[the learned potential PET-MAD (on structures that it relaxed and DFT didn't)] orthorhombic barium tetraborate [P21212], ion: Li, by: interstitial: migration barrier for interstitial Li, by a learned potential = 0.63 eV, migration barrier for interstitial Li in all three directions, by a learned potential = 1.08 eV
[the learned potential PET-MAD (on structures that it relaxed and DFT didn't)] tetragonal tribarium silicate [I4/mcm], ion: Li, by: interstitial: migration barrier for interstitial Li, by a learned potential = 0.54 eV, migration barrier for interstitial Li in all three directions, by a learned potential = 0.94 eV